DFT results

Formula & Space group & System & Method & Remark & Result \\
\hline
Mo1 O6 W1 & P2$_1$/m, No. 11 & ε_[001] = -1%, uniaxial & rev-vdW-DF2 & - & longest center-to-vertex distance in the Mo coordination polyhedron 2.103 Å; ⟨ε$_⊥$⟩ 0.075 % \\
Pt2 S6 Sn1 & P$\bar{3}$1m, No. 162 & -2% (0001) biaxial strain & PBE+D3(BJ) & doubtful & electron effective mass m* 0.66 m₀ \\